Calculated properties

Ni (space group Fm-3m, no. 225) by PBEsol (remark: not checked against measurements) → bulk ballistic conductance per unit area along [011] at 300 K 1.90 ×10¹⁵ S/m²
Al3Zr (space group I4/mmm, no. 139), ZrAl3 prototype, tI16 by RPBE on rescaled r2SCAN geometries (remark: not checked against measurements) → bulk ballistic conductance per unit area along [1-1-1] at 300 K 0.305 ×10¹⁵ S/m²
ScAl (space group Pm-3m, no. 221) by PBEsol on rescaled r2SCAN geometries (remark: not checked against measurements) → bulk ballistic conductance per unit area along [011] at 300 K 0.381 ×10¹⁵ S/m²